Within HSE06 on r2SCAN geometries, an O atom (bonded to 2 Ga and 2 Zn; 2.63 Å from the defect) at an O vacancy (charge +2; the missing O was bonded to 1 In, 1 Ga and 2 Zn; nearest metals Zn at 1.9 Å, Ga at 2.4 Å, Zn at 2.5 Å, In at 2.6 Å and Ga at 3.4 Å) in amorphous InGaZnO4 (remark: such values missed their lab check; a learned potential made the glass; includes a lasting rearrangement of the glass) is found to have a quadrupole coupling C_Q of ¹⁷O of 4.17 MHz.